First-principles data

U2KS2F4 (space group No. 139), helium in an interstitial position (He_i)
functional: r2SCAN
binding energy of one added He atom: -0.32 eV
volume that one added He atom takes up: 4.6 Å³
change of the cell's net moment with one He atom added: -30.12 μB

Ru2LaAsN (space group No. 63), helium in an interstitial position (He_i)
functional: r2SCAN
binding energy of one added He atom: -2.18 eV
volume that one added He atom takes up: 5.4 Å³
change of the cell's net moment with one He atom added: 0.00 μB

Ta7C8 (space group Fm-3m), interstitial He
functional: r2SCAN
remark: in a cell of 15 atoms
binding energy of one added He atom: -0.94 eV
volume that one added He atom takes up: 1.6 Å³

zirconium oxide (ZrO2) (space group No. 62), helium in an interstitial position (He_i)
functional: r2SCAN
binding energy of one added He atom: -0.40 eV
volume that one added He atom takes up: 1.8 Å³
change of the cell's net moment with one He atom added: 0.00 μB

lutetium carbodiimide (Lu2(CN2)3) (space group No. 12), helium in an interstitial position (He_i)
functional: r2SCAN
binding energy of one added He atom: -0.09 eV
volume that one added He atom takes up: 2.0 Å³
change of the cell's net moment with one He atom added: 0.00 μB

Ni3Si2 (space group No. 63), helium in an interstitial position (He_i)
functional: r2SCAN
binding energy of one added He atom: -2.44 eV
volume that one added He atom takes up: 4.5 Å³
change of the cell's net moment with one He atom added: 0.00 μB

Al3OsLu2 (space group No. 166), helium in an interstitial position (He_i)
functional: r2SCAN
remark: in a cell of 24 atoms
binding energy of one added He atom: -2.41 eV
volume that one added He atom takes up: 6.9 Å³

Hf2Ga4Sc3NaN10 (space group No. 156), helium in an interstitial position (He_i)
functional: r2SCAN
binding energy of one added He atom: -1.31 eV
volume that one added He atom takes up: 6.3 Å³
change of the cell's net moment with one He atom added: 0.00 μB